Computed values

NiPd₃Se₆ (space group R3) / r²SCAN / density of states within about 0.4 eV of the Fermi level: 0.513 states/eV per atom
Y₃LaCa₃Te₈ (space group R3̄m), Sc_Y, substitution level 1/6 / r²SCAN / density of states within about 0.4 eV of the Fermi level: 0.354 states/eV per atom
Mo₂ZrSiC₄ (space group P3m1), Ta_Zr, substitution level 1/4 / HSE / density of states within about 0.4 eV of the Fermi level: 0.212 states/eV per atom
NiPdSb (space group F4̄3m), Pb_Sb, substitution level 1/8 / HSE / density of states within about 0.4 eV of the Fermi level: 0.475 states/eV per atom
AlV₂N (space group R3̄m), neutral vanadium on the Al site, 28 atoms per supercell / r²SCAN / density of states within about 0.4 eV of the Fermi level: 0.826 states/eV per atom
Hf₅Sc₃N₈ (space group R3̄m), v_Hf× (site 2 of 3), 32 atoms per supercell / DFT-LDA / density of states within about 0.4 eV of the Fermi level: 0.204 states/eV per atom
Pd₄Zr₃P₄ (space group Immm), Te_P (8-fold site), substitution level 1/12 / HSE / density of states within about 0.4 eV of the Fermi level: 0.289 states/eV per atom
In₂Ru (space group P4/mmm), In_Ru×, 24 atoms per supercell / r²SCAN / density of states within about 0.4 eV of the Fermi level: 0.402 states/eV per atom